Calculated properties

At the DFT (r2SCAN) level, a (10-12)-oriented surface of europium zinc antimonide (EuZn2Sb2) [P-3m1] (remark: on (10−12), N next to Zn, H to Sb) shows a r2SCAN energy of NH3 fragments coadsorbed on neighboring sites of -0.33 eV.
At the DFT (r2SCAN) level, Pr2Mn4Co13 intermetallic [R3m] shows a formation energy E_f of the most favorable swap defect between two different elements of -0.38 eV.
According to DFT (r2SCAN), the (10-11) surface of ZrTi2O6 [P-31m] has an ionization potential (IP) of 7.60 eV.
According to DFT (r2SCAN), the point defect B_i in Zr2GaC MAX phase has a B binding energy (one added atom) of 0.37 eV, an effective volume of one added boron atom of -4.0 Å³ and a change in total magnetization of the cell upon insertion of one B atom of 0.00 μB.
At the r2SCAN+rVV10 level, NaSbF6 [Fm-3m] shows a ΔEf of -2.74 eV per atom. In experiments on it, the formation enthalpy is -2060 kJ/mol (298 K).
At the DFT (r2SCAN) level, TaCuGa2 [I4/mmm] shows a bulk modulus of 150 GPa.
At the DFT (r2SCAN) level, Al2SeS2 [Cc] shows a modulus of elasticity in shear of 25 GPa and an E-modulus of 60 GPa.
According to DFT (r2SCAN), lanthanum gallium nitride (La3GaN) [I4/mcm] (no spin) has a cell volume per atom of 26.0 Å^3/atom.
According to DFT (r2SCAN), the (001) surface of ThScRh8B8 [P-4m2] (remark: on (001), nearest to B and Th) has a r2SCAN energy of CH4 fragments coadsorbed on neighboring sites of 0.09 eV.
At the DFT (r2SCAN) level, Y3Ga4 intermetallic [Immm] shows a ΔEf of -0.77 eV per atom.
According to hybrid DFT (HSE06), kesterite Ag2ZnGeSe4 has a computed Eg of 1.28 eV.
According to DFT (r2SCAN), LaRhO3 [Pnma] has a clamped-ion permittivity ε∞ computed with the r2SCAN functional of 9.74.
According to DFT (r2SCAN), hafnium titanium nitride (HfTi2N3) [P-3m1] has a ΔEf of -1.90 eV per atom.
According to DFT (r2SCAN), Ag2MgSiS4 [Pc] has an electron DOS mass of 0.26 m₀, a hole DOS mass of 1.61 m₀, a closest approach in energy of the next band to the lowest conduction band in the vicinity of the CBM of 0.97 eV, a m*e along the lightest axis of 0.25 m₀, an electron effective mass in the heaviest direction of 0.29 m₀ and an abs(Ec↑ − Ec↓) of 0.00 eV.
According to the study of doping limits (r2SCAN, against HSE06's band edges), strontium beryllium nitride (SrBe2N2) [I4/mcm] has an n-type doping limit below the CBM of -0.93 eV, an EF − EV at the p-type doping limit of 0.41 eV and a lesser of the p-type doping limit above EV and the n-type doping limit below EC of -0.93 eV.
According to DFT (r2SCAN), BaInP [Pnma] has a modulus of elasticity in shear of 20 GPa and an E-modulus of 49 GPa.